When Fe on Ga's site next to P on N's site in wurtzite GaN (space group P63mc) is calculated with HSE06, the transition level above valence band (+1/0) is 0.93 eV, the transition level below conduction band (+1/0) is 2.27 eV, the transition level above valence band (0/-1) is 2.61 eV and the transition level below conduction band (0/-1) is 0.59 eV. When interstitial H in CaCuAs (space group P63/mmc) is calculated with r²SCAN with HSE06 band edges, the transition level above valence band (0/-1) is 0.01 eV and the transition level below conduction band (0/-1) is 0.51 eV. When C_i-Pt_Si in diamond cubic Si (space group Fd-3m) is calculated with HSE06 (remark: Pt_Si–C_i(0) can rearrange into a lower defect; the host may rearrange around Pt_Si–C_i(0); Pt_Si–C_i can rearrange into a lower defect), the transition level above valence band (+1/0) is 0.22 eV, the transition level below conduction band (+1/0) is 0.92 eV, the transition level above valence band (0/-1) is 0.62 eV and the transition level below conduction band (0/-1) is 0.53 eV. We ran HSE06 on a vacancy of As next to interstitial H in zinc-blende AlAs (space group F-43m) and found that its transition level above valence band (+2/0) is 0.88 eV, its transition level below conduction band (+2/0) is 1.21 eV, its transition level above valence band (0/-1) is 1.82 eV, its transition level below conduction band (0/-1) is 0.28 eV, its transition level above valence band (-1/-2) is 1.86 eV and its transition level below conduction band (-1/-2) is 0.23 eV.